First-principles data

β-Ga₂O₃, Cl(O)–Mg(Ga), charge +1, spin 1/2, on the O site with 3 Ga at a mean 1.91 Å and the Ga site with 6 O at a mean 2.00 Å, about C1 symmetry, nucleus: Mg with 5 O at 1.95 to 2.17 Å and 1 Cl at 2.40 Å, part of the defect, 2.17 Å from the atom with the most spin
functional: HSE06
remark: the sign means little, as η is near 1
²⁵Mg NQCC: 8.63 MHz
quadrupolar asymmetry parameter η_Q: 0.97

AlN, Ge(Al)–Mg(Al), charge +1, spin 1/2, about Cs symmetry, nucleus: Mg with 4 N at 1.99 to 2.20 Å, part of the defect, 2.2 Å from the atom with the most spin
functional: r2SCAN on HSE06 geometries
²⁵Mg NQCC: 18.5 MHz
Voronoi spin population of the atom: 0.023 electrons